harmonic transition-state theory on optB88-vdW//rev-vdW-DF2 predicts that the reaction Ru(dmpd)2* → Ru(dmpd)* + dmpd* on Ru(0001) precovered with 5.0 H per nm² (1.59 nm² cell, dmpd: 2,4-dimethylpentadienyl) (remark: the same calculation in rev-vdW-DF2 missed its lab check on clean surfaces' barriers; the barrier may be far too high, as the path may not begin at the reactant's lowest pose; the search may have missed a lower arrangement of the layer; any barrier to entering the layer is left out; DFT didn't follow the whole path; the saddle is mainly another motion than the bond's breaking; may be too fast, as any rise to the separated fragments isn't counted) has a log10 of the reaction probability per collision from the gas (300 °C, if the layer doesn't block it) of -0.2.

harmonic transition-state theory on optB88-vdW//rev-vdW-DF2 predicts that H₂O₂* → OOH* + H* on Ir(111) at a MeCp precoverage of 1.9 nm⁻² (periodic surface cell of 1.61 square nanometres) (remark: the same calculation in rev-vdW-DF2 missed its lab check on clean surfaces' barriers; any barrier to entering the layer is left out) has a log10 of the reaction probability per collision from the gas (300 °C, if the layer doesn't block it) of -0.1.